At the r2SCAN ΔSCF level, a metal with a share of the trapped electrons at interstitial H (charge -1; with two electrons trapped on metals) in a-InGaZnO (In:Ga:Zn = 3:2:1) (remark: not checked against measurements; a learned potential made the glass; without the cell's charged background, about 0.2 eV higher per unit of positive charge; most sites may ionize in a larger cell; some sites aren't minima in HSE06; some sites include a lasting rearrangement of the glass; most sites are probably less stable than at charge +1) shows a site-averaged Ga 2p CLS (5 Ga sites, site BE minus mean Ga BE in the defect-free film) of -0.76 eV, a ΔEB(Ga 2p) relative to the Ga average in the defect-free film (minimum of 5 Ga sites) of -1.29 eV and a Ga 2p binding energy minus its mean over Ga atoms in the defect-free film, highest of 5 sites where the atom in question is Ga of -0.42 eV.

At the LAK ΔSCF on r2SCAN geometries level, a Ga atom (neighbours O at 1.88, 1.90, 1.94 and 1.97 Å; H at 1.74 Å; nearest metal Ga at 2.93 Å; 1.74 Å from the defect) at an O vacancy holding two H (charge 0; as two H on metals; the missing O was bonded to 3 Ga; nearest metals Ga at 1.7 Å, Ga at 1.9 Å, Ga at 2.1 Å, Zn at 2.9 Å and Ga at 3.0 Å) in a-GaZnO (Ga:Zn = 5:1) (remark: not checked against measurements; a learned potential made the glass) shows a Ga 2p core-level shift (CLS) from the mean Ga binding energy in the pristine film of 0.01 eV.

At the r2SCAN ΔSCF level, a Ga atom (neighbours O at 1.83, 1.87, 1.89 and 1.93 Å; nearest metal Zn at 2.76 Å) in a-GaZnO (Ga:Zn = 1:2) (pristine, quenched model 7) (remark: not checked against measurements; a learned potential made the glass) shows a Ga 2p core-level shift (CLS) from the mean Ga binding energy in the pristine film of 0.39 eV.

According to HSE06 ΔSCF on r2SCAN geometries, a beryllium–vacancy defect pair (Be_{Ga}–V_{As}) in cubic gallium arsenide (charge 0, atom: Ga with 3 As at 2.50 to 2.62 Å and 1 Ga at 2.94 Å, 2.0 Å from the defect) (remark: such values missed their lab check, which had only other elements; one k-point can split like atoms by about 0.3 eV) has an EB(Ga 2p) − EB(Ga 2p, perfect crystal) of -0.13 eV.

At the LAK ΔSCF on r2SCAN geometries level, a Ga atom (neighbours O at 1.80, 1.84, 1.87 and 1.98 Å; nearest metal Zn at 2.89 Å) in amorphous In-Ga-Zn oxide (In:Ga:Zn = 2:1:2) (defect-free, quenched sample 6) (remark: not checked against measurements; a learned potential made the glass) shows a Ga 2p core-level shift (CLS) from the mean Ga binding energy in the pristine film of 0.17 eV.

At the r2SCAN ΔSCF level, F on O's site next to Ga on Zr's site in monoclinic ZrO2 in P21/c (charge 0, on the O site with 3 Zr at 2.05 to 2.16 Å, atom: Ga with 5 O at 1.91 to 2.06 Å and 1 F at 2.32 Å, part of the defect) (remark: such values missed their lab check, which had only other elements) shows a Ga 2p core-level binding energy shift relative to substitutional Ga on the Zr site in charge state -1 of 0.39 eV, an initial-state contribution to the Ga 2p core-level shift relative to substitutional Ga on the Zr site in charge state -1 of 0.36 eV and a final-state contribution to the Ga 2p core-level shift relative to Ga on the Zr site in charge state -1 of 0.03 eV.

According to HSE06 ΔSCF on r2SCAN geometries, a Ga atom (neighbours O at 1.80, 1.84, 1.84 and 1.85 Å; nearest metal Ga at 2.90 Å; 2.68 Å from the defect) at an O vacancy (charge +2; the missing O was bonded to 3 Ga; nearest metals Ga at 2.1 Å, Ga at 2.3 Å, Ga at 2.7 Å, Ga at 2.7 Å and Ga at 3.8 Å) in a-InGaO (In:Ga = 1:5) (remark: not checked against measurements; a learned potential made the glass; without the cell's charged background, about 0.2 eV higher per unit of positive charge) has a Ga 2p core-level shift (CLS) from the mean Ga binding energy in the pristine film of 0.39 eV.

At the LAK ΔSCF on r2SCAN geometries level, a Ga atom (neighbours O at 1.85, 1.89 and 1.94 Å; H at 1.58 Å; nearest metal In at 3.22 Å; 1.58 Å from the defect) at an O vacancy holding one H (charge +1; as H on metal; the missing O was bonded to 1 In and 2 Ga; nearest metals Ga at 1.9 Å, Ga at 2.5 Å, In at 2.6 Å, In at 2.9 Å and Ga at 3.6 Å) in a-InGaO (In:Ga = 2:1) (remark: not checked against measurements; a learned potential made the glass; without the cell's charged background, about 0.2 eV higher per unit of positive charge) shows a Ga 2p core-level shift (CLS) from the mean Ga binding energy in the pristine film of 0.15 eV.

According to LAK ΔSCF on r2SCAN geometries, a Ga atom (with a share of the trapped electrons; neighbours O at 1.96, 2.04, 2.07 and 2.17 Å; nearest metal Ga at 2.87 Å; 1.81 Å from the defect) at an O vacancy holding one H (charge -1; as H on metal; the missing O was bonded to 1 In and 2 Ga; nearest metals In at 1.8 Å, Ga at 1.8 Å, Ga at 2.4 Å, Ga at 3.2 Å and Ga at 3.3 Å) in a-InGaZnO (In:Ga:Zn = 1:4:1) (remark: not checked against measurements; a learned potential made the glass; metals trap two of the electrons, and in HSE06 such forms are almost never as stable as charge +1; without the cell's charged background, about 0.2 eV higher per unit of positive charge) has a Ga 2p core-level shift (CLS) from the mean Ga binding energy in the pristine film of -0.40 eV.

According to LAK ΔSCF on r2SCAN geometries, a Ga atom (with a share of the trapped electrons; neighbours O at 1.83, 1.86 and 1.91 Å; nearest metal Ga at 2.63 Å; 1.59 Å from the defect) at an O vacancy (charge 0; the missing O was bonded to 3 Ga; nearest metals Ga at 1.4 Å, Ga at 1.6 Å, Ga at 2.0 Å, Zn at 3.4 Å and Ga at 3.5 Å) in amorphous Ga-Zn oxide (Ga:Zn = 2:1) (remark: not checked against measurements; a learned potential made the glass) has a Ga 2p core-level shift (CLS) from the mean Ga binding energy in the pristine film of -0.54 eV.

At the LAK ΔSCF on r2SCAN geometries level, a Ga atom (neighbours O at 1.83, 1.90, 1.91 and 1.94 Å; H at 1.74 Å; nearest metal In at 3.08 Å; 1.74 Å from the defect) at an O vacancy holding one H (charge +1; as H on metal; the missing O was bonded to 2 In and 2 Ga; nearest metals In at 2.1 Å, Ga at 2.2 Å, Ga at 2.4 Å, In at 2.5 Å and Zn at 2.9 Å) in amorphous In-Ga-Zn oxide (In:Ga:Zn = 2:3:1) (remark: not checked against measurements; a learned potential made the glass; without the cell's charged background, about 0.2 eV higher per unit of positive charge) shows a Ga 2p core-level shift (CLS) from the mean Ga binding energy in the pristine film of -0.18 eV.

At the HSE06 ΔSCF on r2SCAN geometries level, a Ga atom (neighbours O at 1.79, 1.86, 1.87 and 1.91 Å; nearest metal Ga at 3.20 Å; 2.1 Å from the defect) at an O vacancy (charge +2; the missing O was bonded to 3 Ga; nearest metals Ga at 1.9 Å, Ga at 2.1 Å, Ga at 2.4 Å, Ga at 3.1 Å and In at 3.3 Å) in a-InGaO (In:Ga = 1:2) (remark: not checked against measurements; a learned potential made the glass; without the cell's charged background, about 0.2 eV higher per unit of positive charge) shows a Ga 2p core-level shift (CLS) from the mean Ga binding energy in the pristine film of 0.23 eV.

According to LAK ΔSCF on r2SCAN geometries, a Ga atom (with a share of the trapped electrons; neighbours O at 1.87, 1.94 and 2.11 Å; nearest metal Zn at 2.33 Å; 1.09 Å from the defect) at an O vacancy with one H 3.9 Å away (charge -1; as H on metal; the missing O was bonded to 2 In and 1 Zn; the metals nearest to the vacant site are Ga at 1.1 Å, Zn at 1.8 Å, Zn at 2.0 Å, In at 3.3 Å and Zn at 3.4 Å) in a-InGaZnO (In:Ga:Zn = 3:1:1) (remark: not checked against measurements; a learned potential made the glass; it may ionize in a larger cell; metals trap two of the electrons, and in HSE06 such forms are almost never as stable as charge +1; without the cell's charged background, about 0.2 eV higher per unit of positive charge) has a Ga 2p core-level shift (CLS) from the mean Ga binding energy in the pristine film of -0.32 eV.

At the HSE06 ΔSCF on r2SCAN geometries level, a Ga atom (with a share of the trapped electrons; neighbours O at 1.87, 1.88 and 1.98 Å; nearest metal In at 2.64 Å; 1.83 Å from the defect) at an O vacancy (charge 0; the missing O was bonded to 2 In, 1 Ga and 1 Zn; nearest metals In at 1.7 Å, Ga at 1.8 Å, In at 2.7 Å, Zn at 2.7 Å and Ga at 3.6 Å) in a-InGaZnO (In:Ga:Zn = 3:1:2) (remark: not checked against measurements; a learned potential made the glass) shows a Ga 2p core-level shift (CLS) from the mean Ga binding energy in the pristine film of -0.52 eV.

At the LAK ΔSCF on r2SCAN geometries level, a Ga atom (neighbours O at 1.91, 1.92, 1.95 and 1.96 Å; H at 1.66 Å; nearest metal Ga at 3.17 Å; 1.66 Å from the defect) at interstitial H (charge -1; as H on metal; nearest metals Ga at 1.7 Å, In at 1.9 Å, Zn at 2.8 Å, Zn at 2.9 Å and Zn at 3.2 Å) in a-InGaZnO (In:Ga:Zn = 1:1:2) (remark: not checked against measurements; a learned potential made the glass; usually not the lowest form at this charge; without the cell's charged background, about 0.2 eV higher per unit of positive charge) shows a Ga 2p core-level shift (CLS) from the mean Ga binding energy in the pristine film of -0.04 eV.

According to LAK ΔSCF on r2SCAN geometries, a Ga atom (neighbours O at 1.85, 1.89, 1.96 and 2.24 Å; H at 1.60 Å; nearest metal Ga at 2.89 Å; 1.6 Å from the defect) at an O vacancy holding one H (charge +1; as H on metal; the missing O was bonded to 2 Ga and 1 Zn; nearest metals Ga at 1.8 Å, Zn at 2.0 Å, Ga at 3.1 Å, Ga at 3.5 Å and Zn at 3.6 Å) in a-GaZnO (Ga:Zn = 1:1) (remark: not checked against measurements; a learned potential made the glass; without the cell's charged background, about 0.2 eV higher per unit of positive charge) has a Ga 2p core-level shift (CLS) from the mean Ga binding energy in the pristine film of 0.30 eV.

At the HSE06 ΔSCF on r2SCAN geometries level, a Ga atom (neighbours O at 1.83, 1.90 and 1.91 Å; H at 1.52 Å; nearest metal Zn at 2.85 Å; 1.52 Å from the defect) at an O vacancy holding one H (charge -1; as H on metal; the missing O was bonded to 1 In, 1 Ga and 1 Zn; nearest metals Zn at 1.7 Å, In at 1.9 Å, Ga at 2.3 Å, Ga at 2.6 Å and Ga at 3.1 Å) in glassy InGaZnO4 (remark: not checked against measurements; a learned potential made the glass; it may ionize in a larger cell; metals trap two of the electrons, and in HSE06 such forms are almost never as stable as charge +1; without the cell's charged background, about 0.2 eV higher per unit of positive charge) shows a Ga 2p core-level shift (CLS) from the mean Ga binding energy in the pristine film of -0.39 eV.

At the PBEsol ΔSCF on r2SCAN geometries level, an indium–vacancy defect pair (In_{Ga}–V_{Ga}) in β-gallium oxide in C2/m, #12 (charge -3, on the Ga site with 4 O at 1.84 to 1.87 Å, the Ga site with 4 O at 1.84 to 1.87 Å, the Ga site with 4 O at 1.84 to 1.87 Å and the Ga site with 6 O at 1.94 to 2.08 Å, atom: Ga with 6 O at 1.89 to 2.17 Å, part of the defect) (remark: such values missed their lab check, which had only other elements) shows a Ga 2p core-level shift with respect to the site-averaged pristine bulk value of -1.41 eV.

At the HSE06 ΔSCF on r2SCAN geometries level, a gallium–hydrogen defect pair (Ga_{Mg}–H_{i}) in cubic magnesium oxide in Fm-3m, #225 (charge -2, atom: Ga with 1 H at 1.69 Å, 6 O at 2.32 to 2.46 Å and 7 Mg at 2.83 to 2.98 Å, part of the defect) (remark: such values missed their lab check, which had only other elements) shows a Ga 2p core-level binding energy shift relative to substitutional Ga on the Mg site in charge state +1 of -3.67 eV.

According to HSE06 ΔSCF, a Ga atom (bonded to 3 N at 1.97 to 2.10 Å and 1 Ga at 2.67 Å; 1.8 Å from the defect's centre; 3.9 Å into the GaN from the interface at the N face (000-1) of GaN) at an N vacancy (charge -1; 3.6 Å into the GaN from the interface at the N face (000-1) of GaN) in a stack of Al0.25Ga0.75N grown pseudomorphically on GaN(0001) (remark: atoms' shifts narrowly missed their lab check; one small model of the interface; the alloy is an ordered stand-in) has a Ga 2p binding energy shift referenced to the average in the interior of defect-free GaN of -0.86 eV.

According to PBEsol ΔSCF on HSE06 geometries, a Ga atom (bonded to 3 O at 1.91 to 2.00 Å and 1 In at 2.96 Å; 1.6 Å from the defect's centre; 6.6 Å into the amorphous InGaZnO4 from the other interface) at an O vacancy (charge 0; 6.5 Å into the amorphous InGaZnO4 from the interface) in a stack of all-amorphous HfO2-on-InGaZnO4 stack (remark: atoms' shifts narrowly missed their lab check; one small model of the interface) has a XPS binding-energy shift of Ga 2p from the same atom's defect-free value of -0.42 eV, a Ga 2p chemical shift due to initial-state effects, relative to the same atom in the defect-free system of 0.28 eV and a final-state contribution to the Ga 2p core-level shift relative to the same atom without the defect of -0.70 eV.

At the HSE06 ΔSCF on r2SCAN geometries level, Ga on Al's site next to Ge on Al's site in wurtzite AlN in P63mc (charge -1, atom: Ga with 4 N at 1.94 to 1.96 Å, part of the defect) (remark: such values missed their lab check, which had only other elements) shows a Ga 2p core-level binding energy shift relative to substitutional Ga on the Al site in charge state 0 of -0.34 eV.

According to LAK ΔSCF on r2SCAN geometries, a Ga atom (with a share of the trapped electrons; neighbours O at 1.90, 1.90, 2.02 and 2.18 Å; nearest metal In at 2.65 Å; 1.71 Å from the defect) at an O vacancy with one H 3.3 Å away (charge -1; as H on metal; the missing O was bonded to 1 In and 2 Ga; the metals nearest to the vacant site are In at 1.5 Å, Ga at 1.7 Å, Ga at 2.7 Å, Ga at 3.5 Å and In at 3.7 Å) in a-InGaO (In:Ga = 1:1) (remark: not checked against measurements; a learned potential made the glass; metals trap two of the electrons, and in HSE06 such forms are almost never as stable as charge +1; without the cell's charged background, about 0.2 eV higher per unit of positive charge) has a Ga 2p core-level shift (CLS) from the mean Ga binding energy in the pristine film of -0.36 eV.

At the HSE06 ΔSCF level, a Ga atom (bonded to 4 O at 1.82 to 1.86 Å; 2.9 Å from the defect's centre; 0.5 Å into the amorphous InGaZn4O7 from the interface) at interstitial O (charge 0; 0.3 Å into the amorphous Al2O3 from the interface) in a stack of all-amorphous Al2O3-on-InGaZn4O7 stack (remark: atoms' shifts narrowly missed their lab check; one small model of the interface) shows a Ga 2p chemical shift from the average binding energy in the bulk-like region of the amorphous InGaZn4O7 in the absence of the defect of 0.36 eV.